| formula | symmetry | system | method | remark | isotropic HFCC of gold-197 [MHz] | ¹⁹⁷Au hyperfine anisotropy parameter (A_∥ − a_iso)/2 [MHz] |
|---|---|---|---|---|---|---|
| C (carbon) | Fd-3m, no. 227 | point defect Au_C, charge -2, spin 1/2, about Cs symmetry, nucleus: Au with 7 C at 1.91 to 2.53 Å, part of the defect, 1.92 Å from the atom with the most spin | PBEsol on HSE06 geometries | transition-metal guests' couplings missed their lab check; the orbital term is left out, and may be large | -9.32 | 35.1 |
| rock salt magnesium monoxide | - | point defect Au_Mg, charge 0, spin 1/2, about D4h symmetry, nucleus: Au with 6 O at 2.19 to 2.37 Å, part of the defect and with the most spin | PBEsol on HSE06 geometries | transition-metal guests' couplings missed their lab check; the orbital term is left out, and may be large | -117 | -22.8 |
| c-elemental silicon | - | Al_Si-Au_Si pair, charge 0, spin 1, about C3v symmetry, nucleus: Au with 3 Si at 2.42 Å and 1 Al at 2.56 Å, part of the defect and with the most spin | PBEsol on HSE06 geometries | transition-metal guests' couplings missed their lab check; the ground state is unsure; the orbital term is left out, and may be large | -16.0 | -7.85 |